Simulation summary

chd (1,3-cyclohexadiene) adsorbed on Rh(100) (1.16 nm² cell, chd: 1,3-cyclohexadiene) was studied in RPBE//rev-vdW-DF2 (remark: not checked against measurements; at best metastable in rev-vdW-DF2; a forced packing, past saturation), where its average binding energy per adsorbate at 5.2 per nm², with negative meaning bound equals 1.63 eV.